Simulation summary

formula  case  functional  remark  surface density of contacts between the film's Sc and the electrode's Ti [per nm²]  d$_{min}$(Sc_film–Ti_electrode) [Å]  mean interfacial bond length between film Sc and electrode Ti [Å]  surface density of contacts between the film's Al and the electrode's Ti [per nm²]  d$_{min}$(Al_film–Ti_electrode) [Å]  mean interfacial bond length between film Al and electrode Ti [Å]
wurtzite Al$_{0.67}$Sc$_{0.33}$N(0001) film sandwiched between Ti-terminated TiN(111) electrodes under short-circuit conditions  8 cation planes thick, ordered alloy with zigzag chains of the rarer cation, rock-salt TiN strained to fit the film, abrupt single-domain model, with Sc in place of all the outermost cations at its top interface, polarized away from the top interface, at the interface that the polarization points toward  r2SCAN+rVV10  not checked against measurements; the electrode is strained by up to 5.6%  25.3  2.77  3.69  21.7  3.01  3.03